GeGa2Te4 (I-4m2)
functional: DFT-PBEsol
cell volume per atom: 26.5 Å3/atom

ordered W0.5Mo0.5S3 (Amm2)
functional: DFT-PBEsol
remark: without LO-TO splitting
highest Γ-point phonon frequency: 536 cm^-1

H2SeO4 (P212121)
functional: rev-vdW-DF2
remark: doubtful
directional harmonic mean hole mass ⟨1/mh*⟩⁻¹: 4.926 m_e

InSn (Imma)
functional: DFT-PBEsol
ΔHf: 0.01 eV per atom

AlGa2Sb3 (Imm2), +3% uniaxial strain along [100]
functional: vdW-DF-cx
cell volume per atom: 30.1 Å3/atom

ordered W0.75Mo0.25Se1.5Te0.5 (P3m1)
functional: GLLB-SC
me*: 0.55 m_e

Fe3Ni2 (P4/mmm), -2.4% biaxial strain in the (001) plane
functional: DFT-PBE
a-axis length: 2.436 Å
c: 18.70 Å
ρ: 8.523 g/cm³
average nearest-neighbor distance: 2.436 Å
shortest Ni nearest-neighbour distance: 2.436 Å
longest Ni–neighbour distance in the first coordination sphere: 2.524 Å

Cu2NiPt (C2/m), at 4.5 GPa
functional: DFT-PBE
electronic density of states at the Fermi level N(EF): 0.572 states/eV per atom
Fermi velocity averaged over the Fermi surface: 4.697 10⁵ m/s

Si3As4 (P31c), -3.6% biaxial strain in the (0001) plane, other dimensions held
functional: DFT-PBEsol
remark: doubtful: the gap is so narrow that the bands may be crossed or inverted
calculated band gap: 0.02 eV

HfZrSi2O8 (I-4m2)
functional: DFT-PBE
lowest zone-centre optic mode frequency (negative when imaginary): 141.1 cm^-1
⟨ε∞⟩: 4.043

In2Cu3Ni3 (Pmm2)
functional: PET-OMat-S (machine-learned potential)
Voigt–Reuss–Hill shear modulus: 44.53 GPa
Hill Young's modulus EH: 120.4 GPa
ν_VRH: 0.352
longitudinal sound speed in the polycrystalline material: 4.624 km s⁻¹
aggregate shear-wave velocity VS: 2.210 km s⁻¹
Debye temperature from elastic wave velocities: 310.2 K

Pu2C3-type Lu2C3 (I-43d)
functional: SCAN
density of states N(E) averaged over approximately EF ± 0.4 eV: 0.290 states/eV per atom